Crystal & Space group & Case & Functional & Result \\
\hline
orthorhombic calcium titanate & - & - & r²SCAN & rms displacement along one axis (O, 0 K) 5.6 pm; rms displacement along one axis (O, 300 K) 7.8 pm; rms displacement along one axis (Ca, 0 K) 4.9 pm; rms displacement along one axis (Ca, 300 K) 8.3 pm; rms displacement along one axis (Ti, 0 K) 3.9 pm; rms displacement along one axis (Ti, 300 K) 6.5 pm \\
Ca4(CN2)N2 & No. 62 & electrons as charge carriers & r2SCAN+SOC & highest power factor over relaxation time (300 K) 3.1 ×10¹⁰ W/(m K² s); highest power factor over relaxation time (600 K) 7.8 ×10¹⁰ W/(m K² s); highest power factor over relaxation time (900 K) 13 ×10¹⁰ W/(m K² s) \\
Sr5Sn2P6 & No. 55 & - & r2SCAN and r2SCAN+rVV10 & highest polar longitudinal frequency 336 cm-1 \\
Ni2Co(PO4)2 & No. 4 & at 300 K & r2SCAN+U & lattice thermal conductivity (a) 5.1 W/(m K); lattice thermal conductivity (b) 7.8 W/(m K); lattice thermal conductivity (c) 5.0 W/(m K) \\